{"compound": "Ca3Sn2S7", "space_group": "P6_3, No. 173", "method": "r2SCAN+rVV10", "slope of Eg versus pressure [meV/GPa]": 28.7, "theoretical slope of Eg versus the natural logarithm of volume [eV]": -1.30, "theoretical slope of the minimum direct gap vs. ln(V/V0) [eV]": -1.39, "modulus of hydrostatic compression [GPa]": 45.4}
{"compound": "SrMgAg2Ga", "space_group": "Imm2, No. 44", "method": "r²SCAN", "electronic DOS at the Fermi energy [per eV per atom]": 0.53}